bixbyite In2O3 in Ia-3, Mg on In's site, C2-symmetric In site, charge +1, no free-carrier scattering, 1e20 defects/cm³, 300 K, relaxation-time approximation
functional: r2SCAN + T-matrix and Boltzmann transport
remark: this method missed its lab check on dopants that give free carriers; the defect's scattering is probably a little low
phonon frequency (below which 50% of the heat is carried): 1.3 THz
phonon mean free path (below which 50% of the heat is carried): 120 nm

Mg1 O1, Li interstitial defect, charge +1, no free-carrier scattering, 1e20 defects/cm³, 300 K, relaxation-time approximation
functional: r2SCAN + T-matrix and Boltzmann transport
remark: this method missed its lab check on dopants that give free carriers; the defect's scattering is probably a little low
phonon frequency (below which 50% of the heat is carried): 5.6 THz
phonon mean free path (below which 50% of the heat is carried): 38 nm